Computed values

Q: What does DFT (PBEsol) give for YSc2In3N6 [I4mm]?
A: The total energy minus that of the P4mm configuration in which 40% of pairs are unlike is -4.888 meV per atom.